Calculated properties

r2SCAN+rVV10 predicts that F-substituted α-quartz SiO2(0001) (1.4 O nm⁻² removed from the clean siloxane surface, 2 F added per O removed) (lateral cell area of 1.44 nm²) (remark: from a provisional projection) has a mean F-Si ICOHP for added F bonded to 1 Si of -9.15 eV and an avg. F-Si bond order from ICOBI, added F on 1 Si of 0.68.

r2SCAN+rVV10 predicts that Si(100)-(2×1) surface with every dimer terminated by one H per atom, loaded with 5.1 HF/nm² (lateral cell area of 1.18 nm²) (remark: a rebuilt layer, which a real surface needn't reach; from a provisional projection) has a mean F-Si ICOHP for added F bonded to 1 Si of -8.67 eV and an avg. F-Si bond order from ICOBI, added F on 1 Si of 0.68.